{"formula": "Ir2SbAsS2", "sg": "P21", "case": "(0 0 1) face, 5.9 Å film", "xc": "HSE06@PBE", "IP [eV]": 5.36}
{"formula": "CaAl2C2", "sg": "P2/m", "xc": "DFT-PBE", "atomic volume [Å³ per atom]": 14.8}
{"formula": "BiIn3O6", "sg": "R3", "case": "point defect Pb_In (site 3 of 3), 1 in 9", "xc": "DFT-PBE", "unit-cell parameter a [Å]": 5.746, "lattice parameter c [Å]": 15.18, "average nearest-neighbor distance at the 6-coordinate dopant site [Å]": 2.413, "change in average atomic volume [%]": 2.337}
{"formula": "Ta3TiC4", "sg": "Cmmm", "case": "neutral Ti vacancy, 32-atom cell, from the pure elements", "xc": "PET-MAD-S 1.6 (machine-learned potential)", "defect formation enthalpy ΔHf [eV]": 5.42}
{"formula": "In2Ga3As3Sb2", "sg": "P1", "xc": "DFT-HSE06", "computed E_gap (HOMO-LUMO) [eV]": 0.025}
{"formula": "PtCuAl3", "sg": "P3m1", "xc": "EAM (force field)", "remark": "doubtful: it relaxed to a cell whose proportions differ from the given one's by over 8%; without LO-TO splitting", "highest-frequency Γ mode without LO–TO splitting [cm-1]": 332}
{"formula": "cinnabar-type CdTe", "case": "point defect Br_Te, 1 in 12", "xc": "DFT-PBE", "unit-cell parameter a [Å]": 4.606, "lattice parameter c [Å]": 10.60, "average nearest-neighbor distance at the 4-coordinate dopant site [Å]": 3.070, "change in average atomic volume [%]": 1.047}
{"formula": "BiCuSeO", "sg": "P4/nmm", "case": "(1 0 0) face, 7.9 Å film", "xc": "DFT-PBE", "electron affinity [eV]": 3.77}